TiMoS3Te (P3m1), at 4 GPa
functional: HSE06+D3(BJ)
volume: 17 Å³/atom

epsilon-Co3N
functional: r²SCAN
density of states within about 0.2 eV of the Fermi level: 0.930 states/eV per atom
spin polarisation near the Fermi level: -68.92 %
largest spin moment on one atom: 1.310 μB